First-principles data

MoO2Br2 (Cc) / r2SCAN+D4 / density 4.21 g/cm³ / energy above competing phases -38 meV/atom
Cr1 Se2 Tl1 (P-3m1, No. 164) / DFT (r2SCAN) / density 7.24 g/cm³ / energy above competing phases -5 meV/atom / cohesive energy 3.38 eV/atom
Ba1 H6 Ir1 Rb1 (F-43m, No. 216) / DFT (PBEsol) / net magnetic moment 0.00 μB per atom
CsK2BP2 (I4/mmm) / r2SCAN+rVV10 / net magnetic moment 0.00 μB per atom
Ag1 H3 La1 (Pm-3m, No. 221) / BEEF-vdW / density 6.58 g/cm³ / states at Fermi level 0.38 per eV per atom
Ag3CuBr4 (P-43m) / r2SCAN+rVV10 / net magnetic moment 0.00 μB per atom
ullmannite-type PdSbTe / r2SCAN+rVV10 / formation energy -0.38 eV per atom
Si2 Tc2 Zn1 (I4/mmm, No. 139) / r2SCAN with the coupling to phonons / Sommerfeld coefficient γ in r2SCAN 10.08 mJ/(mol K²)
Cu1 Pd1 Zn2 (Fm-3m, No. 225), wavelength: 633, thickness: 10 / PBEsol, for the best-conducting or the mean polarisation (remark: above a zero of ε1 at 3.03 eV that is too damped to count) / energy of the lowest plasmon for the best-conducting or the mean polarisation 12.91 eV
Al1 Ga1 Hf1 S5 (P-3m1, No. 164) / r2SCAN+rVV10 (remark: or more) / electron mass in the heaviest direction 50 mₑ / hole mass in the heaviest direction 50 mₑ
Rb2Pt3Te4 (Fmmm) / hybrid DFT (HSE06) / calculated least direct gap 1.62 eV
Li2PdSn2 (I41/amd) / r2SCAN, for the best-conducting or the mean polarisation (remark: above a zero of ε1 at 2.56 eV that is too damped to count) / energy of the lowest plasmon for the best-conducting or the mean polarisation 12.64 eV
ScRu2Al (Fm-3m) / DFT (r2SCAN) / density 7.72 g/cm³ / energy above competing phases 35 meV/atom / cohesive energy 5.65 eV/atom / states at Fermi level 0.99 per eV per atom
B1 Mg2 N3 Zn1 (P63/mmc, No. 194) / r2SCAN+rVV10 / calculated Kane energy of the transition across the least direct gap 2.34 eV
Sb2TeSe2 (R3m) / optB86b-vdW / density 6.11 g/cm³ / energy above competing phases -4 meV/atom
K1 Nb3 S6 (P21/m, No. 11) / DFT (PBEsol) / volume 23.3 Å³ per atom
PaIr2BeSi (I4mm) / DFT (r2SCAN) / largest atomic moment 0.41 μB / magnetisation 0.08 T / size of the spin polarisation at Fermi level 16 %
Ba1 F1 P1 Zn1 (P4/nmm, No. 129) / hybrid DFT (HSE06) / formation energy -2.03 eV per atom
B1 K1 Li2 O3 (Amm2, No. 38) / DFT (r2SCAN) / density 1.81 g/cm³ / cohesive energy 4.92 eV/atom [measured: B1 K1 Li2 O3 (Pnma): density 2.2 g/cm³ (single crystal, directly measured density)]
HfRh3 (Pm-3m) / DFT (r2SCAN) / mean ε2 of the transitions between bands from 800 to 2500 nm 41.7 / mean absorption of a small sphere in water from 700 to 1350 nm 3.4 μm² per μm³ / mean absorption of a small sphere in water from 400 to 700 nm 12.4 μm² per μm³
Hf1 Sc2 Se4 (C2/m, No. 12) / DFT (PBEsol) / formation energy -1.57 eV per atom
AlB2-type HoB2 / phonons alone in r2SCAN, at 300 K / mean free path of electrons at 300 K in r2SCAN 9.6 nm
Ca1 N2 Ta1 (P63/mmc, No. 194) / DFT (r2SCAN) / spin polarisation of the current, negative for the minority spin 0.0 %
Nb2WHTe6 (Cm) / DFT (r2SCAN) / net magnetic moment 0.00 μB per atom